crystal; case; functional; remark; result
nonpolar Pbcn phase of Hf0.5Zr0.5O2 with 12.5% cation-site La and 6.25% anion-site F substitution; stress-free, one quasi-random Hf14Zr14La4O60F4 cell; r²SCAN+rVV10; -; volume per cation 36.77 Å^3
Hf0.5Zr0.5O2:Y (Pca2₁, 18.8% cation-site substitution, 4.69% of O sites vacant for charge balance); stress-free, one quasi-random Hf13Zr13Y6O61 cell; r²SCAN+rVV10; "the polar phase is strongly distorted; a more distorted form of the stress-free polar phase is lower"; "volume per cation 34.41 Å^3; average polar anion displacement relative to the fluorite structure 0.204 Å"
HfO2:Mg (Pca2₁, 3.12% cation-site substitution, 1.56% of O sites vacant for charge balance); (001) film at +2% biaxial strain, one quasi-random Hf31MgO63 cell; r²SCAN+rVV10; -; "volume per cation 34.06 Å^3; average polar anion displacement relative to the fluorite structure 0.252 Å; mean in-plane stress (tensile positive) 8.4 GPa"
polar orthorhombic (Pca21) ZrO2 with Be on 6.25% of the cation sites and compensating vacancies on 3.12% of the O sites; stress-free, one quasi-random Zr30Be2O62 cell, uniform polarization reversal with oxygen crossing the cation planes, through Pbcm; r²SCAN+rVV10; -; "V‡ per cation site 33.24 Å^3; calculated energy gap (at the transition state) 3.70 eV"
ZrO2:La (Pca2₁, 6.25% cation-site substitution, 1.56% of O sites vacant for charge balance); stress-free, one quasi-random Zr30La2O63 cell, uniform polarization reversal with the polar and spacer layers swapping roles; r²SCAN+rVV10; -; "V‡ per cation site 34.64 Å^3; calculated energy gap (at the transition state) 4.00 eV"
Al0.67Sc0.33N:Mg,O (rock salt, Mg cation fraction 8.33%, O anion fraction 8.33%); stress-free, one quasi-random Al28Sc16Mg4N44O4 cell; r²SCAN+rVV10; -; volume per cation 18.91 Å^3
oxygen-deficient m-Hf0.5Zr0.5O2, S.G. P21/c, 1.56% of the oxygen sublattice vacant without charge compensation; clamped to the polar phase's (111) plane at -2% biaxial strain, in its own lowest orientation, one quasi-random Hf16Zr16O63 cell; r²SCAN+rVV10; the monoclinic phase is strongly distorted; "volume per cation 34.46 Å^3; mean in-plane stress (tensile positive) -2.7 GPa"
w-GaN:B with B at 16.7% of cation sites; (0001) film at -2% biaxial strain, one quasi-random Ga40B8N48 cell; r²SCAN+rVV10; -; "volume per cation 19.96 Å^3; c/a lattice parameter ratio 1.692; internal parameter u averaged over the cell 0.3742; mean in-plane stress (tensile positive) -10.8 GPa"